compound; system; method; average interatomic distance in the bonds that stretch [Å]
hydroxylated (101) face of α-cristobalite SiO2 with 4.9 OH nm⁻² present as single silanols; "band of the O-H stretch of weakly hydrogen-bonded OH bonded to Si (the higher in wavenumber of 2 such; 2 modes per cell) at the reacting site before the step O-H* + Si(nPr)Cl3 → O-SiCl3* + C3H8, 1.6 nm² cell"; rev-vdW-DF2; 0.976